First-principles data

| formula | space group | case | theory | remark | result |
|---|---|---|---|---|---|
| the gas-phase dissociative ionization e⁻ + BF3(NH3) → BF3 + NH3⁺ + 2 e⁻ | - | - | PBE0-D3(BJ)//ωB97X-D3(BJ) | not checked against measurements | 0 K thermochemical threshold energy 10.89 eV |
| Mo(CO)5(PF3)(g) dissociating to Mo(CO)4(PF3)(g) and CO(g) | - | - | PBE0-D3(BJ)//ωB97X-D3(BJ) | not checked against measurements | D_0 1.79 eV |
| gaseous ZrCl3(NHtBu) | - | name: (tert-butylamido)trichlorozirconium | ωB97X-D3(BJ) | - | E_ZPE 3.871 eV |
| SiOCH, modeled as methylated amorphous SiO2 with 2.8 Si-CH3 and 1.4 OH per nm² | - | NH3 adsorbed on a full inhibitor layer of (dimethylamino)trimethylsilane (bound by SiMe3(NMe2) + H* → SiC3H9* + C2H7N; 0.7 per nm²), 1.45 nm² cell | transition-state theory on rev-vdW-DF2//r2SCAN+rVV10 | r2SCAN+rVV10 missed its lab check on layers' densities and losses; one patch of a glass that a learned potential made; the slab may have a lower form | E_a(molecular desorption, 250 °C) in the Arrhenius rate law 0.24 eV; log10(k_des/s⁻¹) for molecular desorption at 150 °C 11.1; log10(k_des/s⁻¹) for molecular desorption at 250 °C 11.7; log10(k_des/s⁻¹) for molecular desorption at 350 °C 12.1; log10(k_des/s⁻¹) for molecular desorption at 450 °C 12.3 |
| CHCHCHC/W(110) adsorption system | - | - | optB88-vdW//rev-vdW-DF2 | the same calculation in rev-vdW-DF2 missed its lab check | E_form using CH4 gas and H2 gas as references 2.40 eV |
| amorphous In-Ga-Zn oxide (In:Ga:Zn = 3:1:1) | - | O atom (neighbours In at 2.18 Å (which has 5 O), In at 2.22 Å (5 O), In at 2.36 Å (6 O), In at 2.39 Å (5 O); 2.61 Å from the defect) at an O vacancy holding one H (charge +1; as H on metal; the missing O was bonded to 3 In and 1 Ga; nearest metals Ga at 2.0 Å, In at 2.3 Å, In at 2.4 Å, In at 2.5 Å and In at 2.9 Å) | HSE06 ΔSCF on r2SCAN geometries | not checked against measurements; a learned potential made the glass; without the cell's charged background, about 0.2 eV higher per unit of positive charge | O 1s core-level binding energy shift relative to the O average in the defect-free film -0.23 eV |
| 3C-silicon carbide | - | Nb at the Si position (Nb_{Si}), charge +1, no free-carrier scattering, 1e20 defects/cm³ | PBEsol (partly with r2SCAN force constants) + T-matrix and Boltzmann transport | the same calculation in r2SCAN missed its lab check on dopants that give free carriers; the defect's scattering is probably a little low; from a small supercell, whose images affect the defect strongly | average inverse relaxation time for phonon-defect scattering at 2 THz (force-constant change ΔK only) 0.24 ns⁻¹; average inverse relaxation time for phonon-defect scattering at 3 THz (force-constant change ΔK only) 1.3 ns⁻¹; average inverse relaxation time for phonon-defect scattering at 4 THz (force-constant change ΔK only) 4.4 ns⁻¹; average inverse relaxation time for phonon-defect scattering at 6 THz (force-constant change ΔK only) 32 ns⁻¹; average inverse relaxation time for phonon-defect scattering at 8 THz (force-constant change ΔK only) 90 ns⁻¹; average inverse relaxation time for phonon-defect scattering at 12 THz (force-constant change ΔK only) 33 ns⁻¹ |
| surface-bound Al(CH3)Br2 on aluminum-terminated Al3Ta(110) | - | - | rev-vdW-DF2 | - | shortest Al–Ta bond length between adsorbate and surface 2.80 Å; shortest Al(adsorbate)–Al(surface) bond length 2.99 Å; shortest Br–Al bond length between adsorbate and surface 2.51 Å; length of the Al–Br bond in the adsorbed state 2.58 Å; length of the Al–C bond in the adsorbed state 1.98 Å; length of the C–H bond in the adsorbed state 1.10 Å |
| N2H4(ads) → NH2NH(ads) + H(ads) on Mo(110) at a NH precoverage of 7.1 nm⁻² | - | 1.12 nm² cell | r2SCAN+rVV10//rev-vdW-DF2 | not checked against measurements; the layer rearranges into a lower form than its reference; the layer has a lower arrangement that the search missed; the search may have missed a lower arrangement of the layer | Δ_rE for separately adsorbed species -1.30 eV |
| CH2CCH2* + O* -> CH2CCH* + OH* on Ru (0001) | - | - | r2SCAN+rVV10//rev-vdW-DF2 | the same calculation in rev-vdW-DF2 missed its lab check | activation barrier from reactants adsorbed at infinite separation 1.54 eV |
| amorphous InGaZnO_x (In/Ga/Zn molar ratio 1/1/2) | - | Zn atom (bonded to 4 O; 3.91 Å from the defect) at interstitial H (charge -1; as H on metal; nearest metals Zn at 1.5 Å, In at 2.0 Å, In at 3.3 Å, Zn at 3.6 Å and In at 3.7 Å) | r²SCAN | such values missed their lab check; a learned potential made the glass; usually not the lowest form at this charge; includes a lasting rearrangement of the glass; the sign means little, as η is near 1 | ⁶⁷Zn C_Q -13.6 MHz; quadrupolar asymmetry parameter η_Q 1 |
| bare C54-TiSi2(001) | - | tetrakis(dimethylamido)hafnium adsorbed on a full inhibitor layer of (dimethylamino)trimethylsilane (bound by SiMe3(NMe2) → SiC3H9* + C2H6N*; 1.3 per nm²), less one molecule per cell,, 1.57 nm² cell | r2SCAN+rVV10 | not checked against measurements; the inhibitors move aside, over an unknown barrier; the slab has a lower form | adsorption energy for molecular (undissociated) adsorption, negative if favorable -2.94 eV |
| an isolated pair of neutral He and Ge atoms | - | lowest electronic state found, relative to the separate atoms | scalar-relativistic ωB97M-V | not checked against measurements | interatomic potential energy U(r) at r = 0.3 Å 537.6 eV; interatomic potential energy U(r) at r = 0.35 Å 369.8 eV; interatomic potential energy U(r) at r = 0.4 Å 266.1 eV; interatomic potential energy U(r) at r = 0.45 Å 198.2 eV; interatomic potential energy U(r) at r = 0.5 Å 151.1 eV; interatomic potential energy U(r) at r = 0.6 Å 90.34 eV |
| zinc-blende GaAs | F-43m | O on As's site next to Si on Ga's site, charge 0, atom: Si with 1 O at 1.62 Å and 3 As at 2.37 to 2.51 Å, part of the defect | PBEsol ΔSCF on r2SCAN geometries | such values missed their lab check; one k-point can split like atoms by about 0.3 eV; the frozen core may make Si's shifts 10 to 20% too large; less sure, as charge may have moved towards the hole | Si 2p XPS chemical shift vs. Si on the Ga site (q = +1) -0.02 eV |
| low-density non-crystalline InGaZnO4 (mass density 5.24 g/cm³) | - | random O atom, defect-free | LAK with a full core hole on r2SCAN geometries | such values missed their lab check; a learned potential made the glass | photon energy at which the O K-edge cross-section first reaches 0.25 Mb, averaged over the 3 sites bonded to 1 In and 2 Ga (1 eV broadening, calibrated to the measured ZnO peak) 532.25 eV; onset energy E_onset of the O K absorption edge at 0.25 Mb (average of the 8 sites with a first coordination shell of 1 In, 1 Ga and 1 Zn, 1 eV broadening, calibrated against the measured ZnO peak) 531.84 eV; E_centroid (O K-edge XAS, 528–548 eV, 1 eV broadening, calibrated to expt. ZnO peak, avg. of 32 sites) 538.47 eV; O K-edge XANES centroid energy (min. of 32 sites, range 528–548 eV, broadening 1 eV, calibrated to the expt. ZnO peak) 538.04 eV; maximum over 32 sites of the intensity-weighted mean energy of the O K-edge absorption in the 528–548 eV range, with 1 eV broadening and calibration to the measured ZnO peak 539.20 eV; 1-sigma spread of the intensity-weighted mean energy of the O K-edge absorption over 32 sites 0.25 eV |
| Pca2_1 HfO2 (001) slab in vacuum (6 cation layers) | - | polar axis c, 1×2 cell, with 3 × (F⁻ added on the positive face and O replaced by F on the negative face) per 52 Å² cell | one-shot HSE06 on r2SCAN+rVV10 orbitals and geometries | not checked against measurements; includes the effect of the field from its faces' net charge; it may have no barrier to the lower form; only metastable | surface excess energy per unit area, averaged over the top and bottom surfaces and referenced to the crystal and free HF and H2O at 0 K 0.487 J m-2; energy with respect to the bulk monoclinic (P21/c) phase and isolated HF and H2O molecules at 0 K 204.6 meV per cation |
| gaseous CH3CF3 | - | name: 1,1,1-trifluoroethane | ωB97X-D3(BJ) | - | CH3 group charge (Hirshfeld) 0.07 e; q_Hirshfeld of the C atom not bonded to H 0.20 e; Hirshfeld charge on each F atom -0.09 e |
| amorphous InGaZnO_x (In/Ga/Zn molar ratio 2/1/2) | - | In atom (bonded to 5 O; 3.26 Å from the defect) at an O vacancy (charge +2; the missing O was bonded to 3 In; nearest metals In at 2.5 Å, In at 2.5 Å, In at 2.5 Å, In at 3.3 Å and Zn at 3.4 Å) | r²SCAN | not checked against measurements; a learned potential made the glass; includes a lasting rearrangement of the glass; without the cell's charged background, about 0.2 eV higher per unit of positive charge; with the core hole its sign may differ | initial-state In 1s core-level binding energy shift relative to the In average in the defect-free film 0.01 eV; initial-state In 1s core-level binding energy shift relative to the same atom in the defect-free structure 0.03 eV |
| an extra Mo atom in amorphous Ta4N | - | relaxed from the largest voids, mean over sites | PBEsol on r2SCAN geometries | not checked against measurements; a learned potential made the glass | insertion energy relative to bulk Mo 0.35 eV |
| MgO (magnesia) | Fm-3m, cubic | 1/2[110](001) slip, between atomic planes 2.10 Å apart | PBEsol on r2SCAN geometries | not checked against measurements | γ_us (normal relaxation only) 1922 mJ/m² |
| a-Al2O3 with a surface OH coverage of 7.2 per nm² | - | reaction [C6H6N]* + MoO2Br2 → Br* + [C6H6N]MoO2Br at a full inhibitor layer of aniline (bound by aniline + OH* → C6H6N* + H2O; 4.5 per nm²), 1.11 nm² cell | rev-vdW-DF2//r2SCAN+rVV10 | not checked against measurements; one patch of a glass that a learned potential made; the slab has a lower form | ΔE, separated reactants → separated products 0.37 eV |
| α-AlF3(01-12) with one added AlF3 unit | - | reaction AlH* + F* + H2(g) → AlH2* + HF(g) at the added Al atom (originally bonded to 5 F), 1.92 nm² cell | r2SCAN+rVV10 | not checked against measurements; a state may be metastable | reaction energy ΔE for taking up the ligand 2.33 eV |
| pristine TiN (100) facet | - | C atom (bonded to 3 H and C) of intact adsorbed EtSH, coverage 0.86 per nm² | r2SCAN ΔSCF on r2SCAN+rVV10 geometries | not checked against measurements; the hole is probably overscreened in this small cell | core-level C 1s binding-energy shift (relative to C bonded to 3 H and C in gaseous EtSH, after adding the adsorbate-free surface's work function) -1.66 eV; final-state (screening) part of the C 1s shift (relative to C bonded to 3 H and C in gaseous EtSH, after adding the adsorbate-free surface's work function) -2.24 eV |
| gas-phase reaction SbCl3(NHMe2) → SbCl3 + HNMe2 | - | - | a collision-limit estimate on ωB97M(2)//PBE0-D3(BJ) | not checked against measurements | common logarithm of an upper bound on the high-pressure-limit rate constant in s⁻¹ at 200 °C 11.7; common logarithm of an upper bound on the high-pressure-limit rate constant in s⁻¹ at 300 °C 12.9 |
| β-Si3N4(0001) slab carrying 6.0 OH and 6.0 NH surface groups per nm² | - | reaction MoF6 → MoF5* + F* (opening one of the surface's Si-N bonds), 1.50 nm² cell | r2SCAN+rVV10 | this method missed its lab check on barriers; a lower path may exist; includes a surface proton's move; other bonds change too; the slab has a lower form | E_TS − E_IS, with the adsorbed state as initial state (IS) 2.85 eV |
| hydrogen-doped In2O3 (Ia-3) with [H_O] = 1.9×10²¹ cm⁻³ (4.17% of that sublattice) | - | periodic array of neutral dopants, at the undoped r2SCAN lattice, no spin-orbit coupling | HSE06 on r2SCAN geometries | not checked against measurements | v_doped/v_undoped (band velocity at the Fermi surface, supercell folding corrected) 0.86; spectral weight of the band crossing E_F after unfolding 82 %; hydrogen admixture in the band at the Fermi energy 1.0 %; wavefunction weight of the undoped band on the replaced atom at k_F 2.0 % |
| the gas-phase reaction SnCpMe3 → SnCpMe2 + Me | - | - | ωB97M-V//PBE0-D3(BJ) | - | BDE at 298 K 287.5 kJ mol⁻¹; reaction Gibbs free energy at 298 K and 1 bar 241 kJ mol⁻¹; reaction Gibbs free energy at 500 K and 1 bar 208 kJ mol⁻¹; reaction Gibbs free energy at 700 K and 1 bar 175 kJ mol⁻¹ |
| a single Co adatom on monolayer h-BN | - | - | transition-state theory on HSE06//r2SCAN+rVV10 with r2SCAN+rVV10's prefactor | the same calculation in r2SCAN+rVV10 missed its lab check on barriers; only a scale, as the barrier is under 3 kT | hop frequency per pathway in the easiest direction at 25 °C 1.7e+12 s⁻¹; hop frequency per pathway in the easiest direction at 100 °C 2e+12 s⁻¹; hop frequency per pathway in the easiest direction at 250 °C 2.4e+12 s⁻¹; hop frequency per pathway in the easiest direction at 400 °C 2.7e+12 s⁻¹ |
| ruthenium cluster (n = 5) on a monolayer MoS2 support | - | lowest form found, unreacted with the surface | rev-vdW-DF2 | the same calculation in r2SCAN+rVV10 missed its lab check; rests on an intact structure that is metastable against reacting with the surface | fragmentation energy into adsorbed clusters of 3 and 2 atoms 2.46 eV |
| clean Rh(111) surface | - | Co atom (in C10H10Co2O4; bonded to 4 C, and to 3 Rh of the surface) of reacted dicobalt hexacarbonyl tert-butylacetylene (split into C10H10Co2O4 (on Rh) and 2 × CO (on Rh)), coverage 1.01 per nm² | r2SCAN ΔSCF on r2SCAN+rVV10 geometries | not checked against measurements; other products may be lower; less sure for a transition metal in a compound | core-level Co 2p3/2 binding-energy shift (relative to Co bonded to 5 C and Co in gaseous CCTBA, after adding the adsorbate-free surface's work function) -2.92 eV; initial-state part of the Co 2p3/2 shift (relative to Co bonded to 5 C and Co in gaseous CCTBA, after adding the adsorbate-free surface's work function) -0.67 eV; final-state (screening) part of the Co 2p3/2 shift (relative to Co bonded to 5 C and Co in gaseous CCTBA, after adding the adsorbate-free surface's work function) -2.25 eV |
| the gas-phase reaction SiMe3(OMe) + HF → SiMe2F(OMe) + CH4 | - | - | ωB97M(2)//PBE0-D3(BJ) | - | reaction enthalpy at 298 K -160.2 kJ mol⁻¹ |
| CH3NCHC(CH2)O(ads) → CH3NCC(CH2)O(ads) + H(ads) on Ni-terminated δ-Ni2Si(100) (axes b < a < c) | - | - | RPBE//rev-vdW-DF2 | - | E_a from the adsorbed reactant 1.07 eV |